First-principles data

## K$_3$PuO$_4$(OH)$_2$·2H$_2$O in P2$_1$/c, calculated at 300 K
r2SCAN results
c-axis κ$_{ph}$ within one 100 nm crystallite: 1.0 W m-1 K-1

## Na$_2$SO$_3$ in P$\bar{3}$, calculated at 300 K
r2SCAN results
single-grain lattice thermal conductivity κ$_l$ (a axis, 100 nm grain): 1.4 W m-1 K-1
phonon thermal conductivity in the b direction inside one 100 nm grain: 1.4 W m-1 K-1
c-axis κ$_{ph}$ within one 100 nm crystallite: 1.0 W m-1 K-1

## Ba$_2$CdB$_6$O$_{12}$ in R$\bar{3}$, calculated at 300 K
r2SCAN results
c-axis κ$_{ph}$ within one 100 nm crystallite: 1.5 W m-1 K-1

## ordered Sr$_{0.5}$Ca$_{0.5}$CrO$_4$ in I$\bar{4}$m2, calculated at 300 K
r2SCAN results
single-grain lattice thermal conductivity κ$_l$ (a axis, 100 nm grain): 2.2 W m-1 K-1
phonon thermal conductivity in the b direction inside one 100 nm grain: 2.2 W m-1 K-1
c-axis κ$_{ph}$ within one 100 nm crystallite: 3.2 W m-1 K-1

## Ca$_4$LuO(BO$_3$)$_3$ in Cm, calculated at 300 K
r2SCAN results
single-grain lattice thermal conductivity κ$_l$ (a axis, 100 nm grain): 1.5 W m-1 K-1

## LaTa$_3$O$_9$ in Pnma, calculated at 300 K
r2SCAN results
single-grain lattice thermal conductivity κ$_l$ (a axis, 100 nm grain): 1.9 W m-1 K-1
phonon thermal conductivity in the b direction inside one 100 nm grain: 4.5 W m-1 K-1
c-axis κ$_{ph}$ within one 100 nm crystallite: 1.6 W m-1 K-1

## CaB$_5$O$_7$F$_3$ in Cmc2$_1$, calculated at 300 K
r2SCAN results
single-grain lattice thermal conductivity κ$_l$ (a axis, 100 nm grain): 2.5 W m-1 K-1
phonon thermal conductivity in the b direction inside one 100 nm grain: 1.6 W m-1 K-1
c-axis κ$_{ph}$ within one 100 nm crystallite: 2.5 W m-1 K-1

## Mg4B2S6O25 in P-3, at 600 K
r2SCAN results
c-axis κ$_{ph}$ within one 100 nm crystallite: 1.9 W m-1 K-1

## PdS$_2$O$_6$F$_2$ in P$\bar{3}$, calculated at 300 K
r²SCAN+rVV10 results
single-grain lattice thermal conductivity κ$_l$ (a axis, 100 nm grain): 1.9 W m-1 K-1
phonon thermal conductivity in the b direction inside one 100 nm grain: 1.9 W m-1 K-1
c-axis κ$_{ph}$ within one 100 nm crystallite: 0.69 W m-1 K-1

## KEr(SO$_4$)$_2$ in P2$_1$/c, calculated at 300 K
r2SCAN results
single-grain lattice thermal conductivity κ$_l$ (a axis, 100 nm grain): 1.2 W m-1 K-1
c-axis κ$_{ph}$ within one 100 nm crystallite: 0.94 W m-1 K-1

## CaAgVO$_4$ in Pnma, calculated at 300 K
r2SCAN results
single-grain lattice thermal conductivity κ$_l$ (a axis, 100 nm grain): 2.5 W m-1 K-1
c-axis κ$_{ph}$ within one 100 nm crystallite: 1.4 W m-1 K-1

## LiH2PO4 in Pna21, at 300 K
r2SCAN results
single-grain lattice thermal conductivity κ$_l$ (a axis, 100 nm grain): 2.2 W m-1 K-1
phonon thermal conductivity in the b direction inside one 100 nm grain: 2.7 W m-1 K-1
c-axis κ$_{ph}$ within one 100 nm crystallite: 2.7 W m-1 K-1

## Li2CuP2O7 in C2/c, at 300 K
r2SCAN results
single-grain lattice thermal conductivity κ$_l$ (a axis, 100 nm grain): 3.2 W m-1 K-1
phonon thermal conductivity in the b direction inside one 100 nm grain: 2.9 W m-1 K-1
c-axis κ$_{ph}$ within one 100 nm crystallite: 2.9 W m-1 K-1

## BaCo(SO4)2 in P-1, at 300 K
r²SCAN+U results
single-grain lattice thermal conductivity κ$_l$ (a axis, 100 nm grain): 1.3 W m-1 K-1
phonon thermal conductivity in the b direction inside one 100 nm grain: 1.3 W m-1 K-1
c-axis κ$_{ph}$ within one 100 nm crystallite: 0.95 W m-1 K-1

## BeSeO$_3$·H$_2$O in P2$_1$2$_1$2$_1$, calculated at 300 K
r2SCAN results
phonon thermal conductivity in the b direction inside one 100 nm grain: 2.5 W m-1 K-1
c-axis κ$_{ph}$ within one 100 nm crystallite: 2.3 W m-1 K-1

## Zr(SeO$_3$)$_2$ in P2$_1$/c, calculated at 300 K
r2SCAN results
single-grain lattice thermal conductivity κ$_l$ (a axis, 100 nm grain): 1.6 W m-1 K-1
phonon thermal conductivity in the b direction inside one 100 nm grain: 1.3 W m-1 K-1
c-axis κ$_{ph}$ within one 100 nm crystallite: 0.98 W m-1 K-1

## AlPO$_4$ in I$\bar{4}$, calculated at 300 K
r2SCAN results
single-grain lattice thermal conductivity κ$_l$ (a axis, 100 nm grain): 8.6 W m-1 K-1
phonon thermal conductivity in the b direction inside one 100 nm grain: 8.6 W m-1 K-1
c-axis κ$_{ph}$ within one 100 nm crystallite: 6.0 W m-1 K-1

## Nd$_2$Co(SO$_4$)$_2$(TeO$_3$)$_2$ in P$\bar{1}$, calculated at 300 K
r²SCAN+U results
single-grain lattice thermal conductivity κ$_l$ (a axis, 100 nm grain): 2.2 W m-1 K-1
phonon thermal conductivity in the b direction inside one 100 nm grain: 1.4 W m-1 K-1
c-axis κ$_{ph}$ within one 100 nm crystallite: 1.4 W m-1 K-1

## In2(HPO3)3 in P63/m, at 300 K
r2SCAN results
single-grain lattice thermal conductivity κ$_l$ (a axis, 100 nm grain): 0.78 W m-1 K-1
phonon thermal conductivity in the b direction inside one 100 nm grain: 0.78 W m-1 K-1
c-axis κ$_{ph}$ within one 100 nm crystallite: 3.4 W m-1 K-1

## SrSeO4 in Cmcm, at 300 K
r2SCAN results
single-grain lattice thermal conductivity κ$_l$ (a axis, 100 nm grain): 3.3 W m-1 K-1
phonon thermal conductivity in the b direction inside one 100 nm grain: 3.9 W m-1 K-1
c-axis κ$_{ph}$ within one 100 nm crystallite: 3.0 W m-1 K-1

## YCu$_3$(OH)$_6$Cl$_3$ in P$\bar{3}$m1, calculated at 300 K
r2SCAN results
c-axis κ$_{ph}$ within one 100 nm crystallite: 1.0 W m-1 K-1